Computed values

Q: What does PBE0-D3(BJ)/SMD//B3LYP-D4 give for the reaction of the HF₂⁻ anion with Si(NH₂)₃–NHSi(CH₃)₃ (model compound for SiCN) that cleaves the Si–N linkage in water (1 M etchant, 3 more waters treated explicitly, associative channel) (remark: this method missed its lab check)?
A: The G_rel of the 4th TS (Si–N bond-breaking step, 25 °C, separated reactants as reference) is 13.8 kJ mol⁻¹ and the Gibbs free energy of the product complex relative to the separated reactants at 25 °C is -17.0 kJ mol⁻¹.

Task: estimate the r2SCAN-D4/SMD//B3LYP-D4 result for H₃O⁺-promoted acid hydrolysis of the Si–N bond at the Si(NH₂)₂-NH unit of the silicon nitride model ring Si(NH₂)₂NH(SiH₂NH)₂ in water (1 M etchant, 3 more waters treated explicitly, associative channel) (remark: this method missed its lab check; in ωB97M-V/SMD it lies below a neighboring minimum, so is no barrier from that side).
Answer: G(TS4) − G(separated reactants) for H transfer at 25 °C -10.3 kJ mol⁻¹ and G_rel (TS5, H transfer, 25 °C, zero at separated reactants) -7.7 kJ mol⁻¹

Q: What does r2SCAN-D4/SMD//B3LYP-D4 give for the aqueous cleavage of the Si-O bond of Si(OH)2F-OSi(OH)3 (a cluster model of SiO2) by water (helped by NH4⁺) (1 M etchant, 3 more waters treated explicitly, associative channel) (remark: this method missed its lab check; in ωB97M-V/SMD it lies below a neighboring minimum, so is no barrier from that side)?
A: The G_rel of the 4th TS (Si–O bond-breaking step, 25 °C, separated reactants as reference) is 48.0 kJ mol⁻¹.

Task: estimate the LC-ωPBE-D3(BJ)/SMD//B3LYP-D4 result for the breaking of the Si-N bond in a cluster model of SiCN, Si(NH₂)₃-NHSi(CH₃)₃, on reaction with HF in the aqueous phase (1 M etchant, 3 more waters treated explicitly, associative channel) (remark: this method missed its lab check).
Answer: G_rel of the 4th TS (Si–N bond-breaking step, 25 °C, separated reactants as reference) -12.5 kJ mol⁻¹ and Gibbs free energy of the product complex relative to the separated reactants at 25 °C -76.4 kJ mol⁻¹

Task: estimate the LC-ωPBE-D3(BJ)/SMD//B3LYP-D4 result for the reaction of the HF₂⁻ anion with SiH(GeH₃)(OH)–GeH₃ (model compound for SiGe) that cleaves the Si–Ge linkage in water (1 M etchant, 3 more waters treated explicitly, associative channel) (remark: this method missed its lab check; in ωB97M-V/SMD it lies below a neighboring minimum, so is no barrier from that side).
Answer: G(TS4) − G(separated reactants) for H transfer at 25 °C 48.9 kJ mol⁻¹

Q: What does DLPNO-CCSD(T)/CBS//B3LYP-D4 plus ωB97M-V/SMD solvation give for the reaction of the HF₂⁻ anion with SiH₂F–GeH₃ (model compound for SiGe) that cleaves the Si–Ge linkage in water (1 M etchant, 3 more waters treated explicitly, associative channel) (remark: this method missed its lab check; in ωB97M-V/SMD it lies below a neighboring minimum, so is no barrier from that side)?
A: The G_rel of the 4th TS (2 hydrogen transfers, 25 °C, zero at separated reactants) is 29.0 kJ mol⁻¹.

Task: estimate the ωB97M-V/SMD//B3LYP-D4 result for Si–N bond cleavage by HF together with H₃O⁺ in the silicon nitride cluster model Si(NHSiH₃)(NH₂)₂-NH₂ in aqueous solution (associative reaction path, 1 M etchant as a preformed complex, 3 added explicit waters) (remark: this method missed its lab check).
Answer: Gibbs energy change from the isolated reactants to the fourth transition state (silicon–fluorine bond formation) at 25 °C -74.1 kJ mol⁻¹, G(INT4, adduct) − G(separated reactants) at 25 °C -161.4 kJ mol⁻¹, G_rel of the 5th TS (Si-N bond scission, T = 25 °C, referenced to separated reactants) -130.3 kJ mol⁻¹ and Gibbs free energy of the product complex relative to the separated reactants at 25 °C -158.7 kJ mol⁻¹

Q: What does ωB97M-V/C-PCM//B3LYP-D4 give for the aqueous cleavage of the Si-N bond of Si(NH2)3-N(SiH3)2 (a cluster model of silicon nitride) by water (helped by H2PO4⁻) (3 further explicit waters, etchant at 1 mol/L, associative path) (remark: this method missed its lab check)?
A: The G_rel of the 4th TS (Si–N bond-breaking step, 25 °C, separated reactants as reference) is 38.6 kJ mol⁻¹ and the Gibbs free energy of the product complex relative to the separated reactants at 25 °C is -41.0 kJ mol⁻¹.

Q: What does ωB97M-V/SMD//B3LYP-D4 give for the aqueous cleavage of the Si-N bond of Si(NH2)3-N(SiH3)2 (a cluster model of silicon nitride) by water (helped by NH3) (3 further explicit waters, etchant at 1 mol/L, associative path) (remark: this method missed its lab check)?
A: The G(TS4) − G(separated reactants) for H transfer at 25 °C is 61.6 kJ mol⁻¹, the G(INT4, adduct) − G(separated reactants) at 25 °C is 48.2 kJ mol⁻¹, the G_rel of the 5th TS (Si-N bond scission, T = 25 °C, referenced to separated reactants) is 48.4 kJ mol⁻¹ and the Gibbs free energy of the product complex relative to the separated reactants at 25 °C is -30.5 kJ mol⁻¹.

Task: estimate the r2SCAN-D4/SMD//B3LYP-D4 result for aqueous Si–N bond cleavage in Si(NHSiH₃)₂F-NHSiH₃ (Si3N4 cluster model) by H2O with the assistance of H₂SO₄ (associative reaction path, 1 M etchant as a preformed complex, 3 added explicit waters) (remark: this method missed its lab check).
Answer: G_rel of the 4th TS (2 hydrogen transfers, 25 °C, zero at separated reactants) 22.0 kJ mol⁻¹, G(INT4, adduct) − G(separated reactants) at 25 °C 7.8 kJ mol⁻¹, Gibbs free energy of the fifth intermediate (adduct) relative to the separated reactants at 25 °C -2.5 kJ mol⁻¹, G_rel of the 5th TS (Si-O bond scission, T = 25 °C, referenced to separated reactants) 22.5 kJ mol⁻¹, free-energy change for forming the sixth intermediate (adduct) from the separated reactants at 25 °C 5.3 kJ mol⁻¹ and ΔG(INT7) vs. separated reactants (adduct, 25 °C) -7.2 kJ mol⁻¹

Task: estimate the r2SCAN-D4/SMD//B3LYP-D4 result for Si-O hydrolysis in Si(NH₂)₂(OH)-OSiH₃ (SiON cluster model, aqueous, H₃PO₄-assisted) (1 M etchant, 3 more waters treated explicitly, associative channel) (remark: this method missed its lab check; in ωB97M-V/SMD it lies below a neighboring minimum, so is no barrier from that side).
Answer: G(TS4) − G(separated reactants) for H transfer at 25 °C -64.1 kJ mol⁻¹, Gibbs energy of the seventh transition state relative to the separated reactants (H transfer, 25 °C) -42.0 kJ/mol and Gibbs energy of the eighth transition state relative to the separated reactants (H transfer, 25 °C) -35.1 kJ/mol

Q: What does r2SCAN-D4/SMD//B3LYP-D4 give for Si–N bond cleavage by HF together with H₃O⁺ in the silicon nitride cluster model Si(NHSiH₃)₂F-NHSiH₃ in aqueous solution (associative reaction path, 1 M etchant as a preformed complex, 3 added explicit waters) (remark: this method missed its lab check; in ωB97M-V/SMD it lies below a neighboring minimum, so is no barrier from that side)?
A: The G(TS4) − G(separated reactants) for H transfer at 25 °C is -41.8 kJ mol⁻¹.